DFT results

| Compound | Symmetry | Case | Functional | Remark | E_surf [J m-2] |
|---|---|---|---|---|---|
| ordered MgS0.5Se0.5 | P3m1, No. 156 | (11-20) face, 8.3 Å thick | PBEsol | doubtful: it includes the strain energy of another functional's geometry | 0.6 |